Calculated properties

Calculations on cubic V12Al3Sn (space group Fm-3, cubic) with SevenNet-l3i5 (machine-learned potential) (remark: doubtful: the cell and its end members may not have kept one structure) yield an alloy formation enthalpy from the Pm-3n parent compounds V3Sn and V3Al of -16.62 meV/atom.